Computed values

When a Si dangling bond (backed by three O) with added SH near the interface of SiO2 on Si0.75Ge0.25(001) strained to Si (depth in a-SiO2 = 3.6 Å, relative to interface 2) is calculated with HSE (remark: one site in one model; the site was built around H, so may be tight; a lower structure may be missing; its depth differs with its charge; not checked against measurements), the passivation reaction energy (negative if exothermic) exchanging atoms with orthorhombic S8 and H2 molecules (Fermi level at mid-gap of Si0.75Ge0.25) is -2.64 eV and the passivation energy E_pass (H2S in, 1/2 H2 out, negative = exothermic) at midgap Fermi level of Si0.75Ge0.25 is -2.22 eV.
When SH-decorated Ge dangling bond with three Ge back-bonds near the Al2O3/Ge(001) interface (0.5 Å from the bottom Al2O3/Ge(001) interface (interface 2), on the Ge side) is calculated with r²SCAN (remark: one site in one model; the site was built around H, so may be tight; a lower structure may be missing; not checked against measurements), the passivation reaction energy (negative if exothermic) exchanging atoms with orthorhombic S8 and H2 molecules (Fermi level at mid-gap of Ge) is -0.24 eV and the passivation reaction energy ΔEr (products minus reactants, H2S source, 1/2 H2 by-product, EF at mid-gap of Ge) is 0.04 eV.